Calculated properties

With r2SCAN meta-GGA, we obtain for a Si dangling bond (backed by three C) with N in place of the Si near the interface of SiO2 on the polar faces of 4H-SiC (model 3) (0.7 Å into the 4H-SiC from its (0001) silicon-face interface with SiO2 (interface 1)) (remark: one site in one model; the same calculation in HSE06 missed its lab check) a +1/0 trap level above the valence band edge of 4H-SiC of 0.49 eV.